formula & system & functional & remark & average length of the stretching bonds [Å] \\
\hline
α-cristobalite SiO$_{2}$(101) surface with 4.9 single silanol groups per nm² & band of the O-H stretch of hydrogen-bonded OH bonded to Si (the higher in wavenumber of 2 such; one mode per cell) at the reacting site after the step O-Ru(C5H5)(CO)2* + H2O → O-Ru(OH)(CO)2* + CpH (earlier: RuCpEt(CO)2 binds at O-H and loses Et as C2H6), 1.6 nm² cell & PBEsol & the product may have lower forms & 0.990 \\